1. interstitial O near the a-HfO2/a-InGa3Zn2O8 interface, 0.0 Å deep into amorphous HfO2 (interface 2), Q = +2 bonded to 2 O, Q = -2 bonded to 2 Hf + 1 In + 1 Zn: TASK (remark: one site in one model; a metastable level in HSE06; includes a wider rearrangement of the stack; the defect moves or rebonds away from this site; not converged with the cell's size; the same calculation in HSE06 missed its lab check) 0/-1 CTL referenced to the VBM of amorphous InGa3Zn2O8 1.11 eV
2. monoclinic HfO2 in P2_1/c, Ta_{Hf}-Ba_{Hf} pair, overall spin moment 0 μB when the defect charge is -1, 1 μB when it is -2: r2SCAN meta-GGA (remark: such values missed their lab check) Franck–Condon shift dFC in charge state -1, from the geometry of charge state -2 0.86 eV, SHR in charge state -1, from the geometry of charge state -2 22, ħω_eff, charge state q = -1, along the -1/-2 configuration coordinate 31 meV, ħω_eff, charge state q = -2, along the -1/-2 configuration coordinate 29 meV